DFT results

Calculations on a free-standing (001) film of 6 cation layers cut from polar orthorhombic (Pca21) HfO2 (polar axis c, 1×2 cell, with 2 × (OH⁻ added on the positive face and H⁺ added on the negative face), doped with 1 Zr for Hf per 52 Å² cell, dopants in the outermost cation layer at the polarization's negative face) with PBEsol on r²SCAN+rVV10 geometries (remark: not checked against measurements) yield a solution energy (taking up monoclinic ZrO2 and giving off monoclinic HfO2) of -0.130 eV per Zr.